Simulation summary

- CaRh6Sb4 (P-6m2): DFT (r2SCAN) electronic density of states at the Fermi level N(EF) 0.49 per eV per atom
- NiPd4Ag2 (Cmmm): DFT (r2SCAN) electronic density of states at the Fermi level N(EF) 0.55 per eV per atom
- BiCr4Se8 (R-3m): DFT (r2SCAN) electronic density of states at the Fermi level N(EF) 0.38 per eV per atom
- ScHf2In3 (P4/mmm): DFT (r2SCAN) electronic density of states at the Fermi level N(EF) 0.51 per eV per atom
- MgNiRhO4 (Imma): r2SCAN+U electronic density of states at the Fermi level N(EF) 0.42 per eV per atom
- Y3Rh2Zn9 (Immm): DFT (r2SCAN) electronic density of states at the Fermi level N(EF) 0.56 per eV per atom
- YMg3Pt2 (C2/m): DFT (r2SCAN) electronic density of states at the Fermi level N(EF) 0.44 per eV per atom
- NaHg2F8 (C2/m): r2SCAN+rVV10 electronic density of states at the Fermi level N(EF) 0.30 per eV per atom
- Y2Os2Ge2B (C2/m): DFT (r2SCAN) electronic density of states at the Fermi level N(EF) 0.35 per eV per atom
- Ca2AuZn (P21/m): DFT (r2SCAN) electronic density of states at the Fermi level N(EF) 0.67 per eV per atom
- Ti2Ni4GaAl (P4/mmm): DFT (r2SCAN) electronic density of states at the Fermi level N(EF) 0.82 per eV per atom
- Ca3Ir4Ge13 (Pm-3n): DFT (r2SCAN) electronic density of states at the Fermi level N(EF) 0.34 per eV per atom
- HfZrPd (P4/mmm): DFT (r2SCAN) electronic density of states at the Fermi level N(EF) 0.57 per eV per atom
- PtIn4 (I4/mmm): DFT (r2SCAN) electronic density of states at the Fermi level N(EF) 0.42 per eV per atom
- BaCo4Sn6 (I-42m): DFT (r2SCAN) electronic density of states at the Fermi level N(EF) 0.29 per eV per atom
- InAl2SnS6 (C2/c): DFT (r2SCAN) electronic density of states at the Fermi level N(EF) 0.20 per eV per atom
- LaMnSi (P4/nmm): DFT (r2SCAN) electronic density of states at the Fermi level N(EF) 0.32 per eV per atom
- Mn13Fe2 (P-1): DFT (r2SCAN) electronic density of states at the Fermi level N(EF) 0.56 per eV per atom
- L12 ScAl3 (Pm-3m): DFT (r2SCAN) electronic density of states at the Fermi level N(EF) 0.30 per eV per atom
- SrRu4Bi12 (Im-3): r2SCAN+rVV10 electronic density of states at the Fermi level N(EF) 0.76 per eV per atom
- Y2Pd4InSn3 (P-4m2): DFT (r2SCAN) electronic density of states at the Fermi level N(EF) 0.48 per eV per atom
- TiPd2Au2 (C2/m): DFT (r2SCAN) electronic density of states at the Fermi level N(EF) 0.52 per eV per atom
- CrAu14Zn (Amm2): DFT (r2SCAN) electronic density of states at the Fermi level N(EF) 0.31 per eV per atom
- CaIn4SnSe8 (R3m): r2SCAN+rVV10 electronic density of states at the Fermi level N(EF) 0.27 per eV per atom